Cs2CuScCl6 [P-3m1] | PBEsol (remark: doubtful) | orientationally averaged effective hole mass (harmonic average) 6.060 mₑ
monoclinic Ag$_{2}$CO$_{3}$ [C2/m, #12], at the lattice parameters of Na$_{2}$CO$_{3}$ | PBE | orientationally averaged effective hole mass (harmonic average) 1.722 mₑ
monoclinic ordered Ge$_{0.5}$Si$_{0.5}$O$_{2}$ [P2$_{1}$, #4] | optB86b-vdW | orientationally averaged effective hole mass (harmonic average) 2.886 mₑ
cubic BaO$_{6}$SrTi$_{2}$ [Fm-3m, #225], +1.12% [001]/[110] shear strain | PBE (remark: doubtful) | orientationally averaged effective hole mass (harmonic average) 1.156 mₑ
Ge3SiO8 [C2], -1% biaxial strain in the (001) plane | PBEsol | orientationally averaged effective hole mass (harmonic average) 2.664 mₑ | strain energy E$_{s}$ 0.577 meV/atom | mean in-plane stress σ$_{∥}$ (positive = tensile) -0.453 GPa
moganite (O$_{2}$Si) [C2/c, #15] | mBJ (remark: doubtful) | orientationally averaged effective hole mass (harmonic average) 3.889 mₑ
cubic CsSnCl3 [Pm-3m] | MS2 | orientationally averaged effective hole mass (harmonic average) 0.088 mₑ | Hill shear modulus 10.38 GPa | VRH Young's modulus 27.23 GPa | single-crystal elastic constant C11 54.13 GPa | single-crystal elastic constant C12 8.92 GPa
Nb2O5 [Pmmn] | r2SCAN | orientationally averaged effective hole mass (harmonic average) 2.135 mₑ
cubic AlCa$_{2}$O$_{6}$V [Fm-3m, #225], at a pressure of 6 GPa | PBEsol | orientationally averaged effective hole mass (harmonic average) 1.024 mₑ
cubic K2SnCl6 [Fm-3m] | r2SCAN (remark: doubtful) | orientationally averaged effective hole mass (harmonic average) 1.489 mₑ
monoclinic ClFK$_{2}$O$_{4}$S$_{2}$ [Pm, #6], ε_[100] = -1%, uniaxial | LDA (remark: doubtful: it relaxed to a cell whose proportions differ from the given one's by over 8%) | orientationally averaged effective hole mass (harmonic average) 0.470 mₑ | strain energy E$_{s}$ 0.336 meV/atom | uniaxial normal stress (compression negative) -0.635 GPa
monoclinic Al$_{2}$Ga$_{2}$NP$_{3}$ [Pm, #6] | PBE (remark: doubtful) | orientationally averaged effective hole mass (harmonic average) 0.396 mₑ
Na3LiZn2S4 [Imm2], +0.8% uniaxial strain along [100] | r2SCAN (remark: doubtful) | orientationally averaged effective hole mass (harmonic average) 1.202 mₑ
orthorhombic O$_{3}$Sc$_{2}$ [Pbcn, #60] | PBE (remark: doubtful) | orientationally averaged effective hole mass (harmonic average) 1.385 mₑ
tetragonal LaNaO$_{6}$Ti$_{2}$ [P4/mmm, #123] | r2SCAN (remark: doubtful) | orientationally averaged effective hole mass (harmonic average) 1.447 mₑ
hexagonal GaInO$_{6}$Y$_{2}$ [P-6m2, #187], ε$_{biax}$ = +3% in the (0001) plane | PBEsol | orientationally averaged effective hole mass (harmonic average) 1.045 mₑ | strain energy E$_{s}$ 14.38 meV/atom | mean in-plane stress σ$_{∥}$ (positive = tensile) 5.611 GPa
rhombohedral B$_{6}$P [R-3m, #166] | revPBE (remark: doubtful) | orientationally averaged effective hole mass (harmonic average) 0.707 mₑ
trigonal CaMoO$_{6}$Sn [P312, #149] | PBE (remark: doubtful) | orientationally averaged effective hole mass (harmonic average) 4.830 mₑ
Sn5MgO6 [P4mm], +0.75% biaxial strain in the (001) plane | r²SCAN+D3(BJ) | orientationally averaged effective hole mass (harmonic average) 1.417 mₑ | strain energy E$_{s}$ 1.019 meV/atom | mean in-plane stress σ$_{∥}$ (positive = tensile) 1.400 GPa
Ge3Si11 [Imm2], +1.5% uniaxial strain along [100] | GFN1-xTB (tight binding) | orientationally averaged effective hole mass (harmonic average) 0.282 mₑ | strain energy E$_{s}$ 1.769 meV/atom | uniaxial normal stress (compression negative) 1.667 GPa
orthorhombic HfO$_{5}$W [Pmm2, #25] | r2SCAN (remark: doubtful) | orientationally averaged effective hole mass (harmonic average) 1.167 mₑ
Ba3ZrTi2O9 [P4mm], at 15 GPa | PBEsol (remark: doubtful) | orientationally averaged effective hole mass (harmonic average) 1.161 mₑ
BrGaS, freestanding sheet | r2SCAN | orientationally averaged effective hole mass (harmonic average) 0.439 mₑ
hexagonal Al$_{2}$BeP$_{2}$S [P-6m2, #187] | rSCAN | orientationally averaged effective hole mass (harmonic average) 0.415 mₑ
monoclinic GeSi$_{2}$ [C2/c, #15], ε$_{biax}$ = -1.2% in the (001) plane | PBE | orientationally averaged effective hole mass (harmonic average) 0.207 mₑ | strain energy E$_{s}$ 3.973 meV/atom | mean in-plane stress σ$_{∥}$ (positive = tensile) -2.497 GPa
HfSiC2 [P3m1] | LDA | orientationally averaged effective hole mass (harmonic average) 0.917 mₑ
orthorhombic Al$_{3}$La$_{2}$O$_{9}$Y [Cmmm, #65], +2.4% biaxial (001) strain at constant perpendicular cell length | PBEsol | orientationally averaged effective hole mass (harmonic average) 0.852 mₑ | strain energy E$_{s}$ 16.90 meV/atom | mean in-plane stress σ$_{∥}$ (positive = tensile) 10.56 GPa
orthorhombic KLaO$_{6}$Sn$_{2}$ [Amm2, #38], +2% biaxial (010) strain at constant perpendicular cell length | PBEsol (remark: doubtful) | orientationally averaged effective hole mass (harmonic average) 1.775 mₑ
cubic In$_{4}$MgO$_{8}$Zn [F-43m, #216] | mBJ (remark: doubtful) | orientationally averaged effective hole mass (harmonic average) 2.071 mₑ
tetragonal Mg$_{2}$O$_{6}$SnTi [P4/mmm, #123] | PBE | orientationally averaged effective hole mass (harmonic average) 1.353 mₑ
AgP2BiSe6, sheet, +3% biaxial strain in its plane | revPBE+D3(BJ) | orientationally averaged effective hole mass (harmonic average) 0.723 mₑ
monoclinic Al$_{2}$GaIn$_{2}$N$_{8}$Y$_{3}$ [Cm, #8], ε_[100] = +1.2%, uniaxial | r2SCAN | orientationally averaged effective hole mass (harmonic average) 1.282 mₑ | strain energy E$_{s}$ 1.260 meV/atom | uniaxial normal stress (compression negative) 2.820 GPa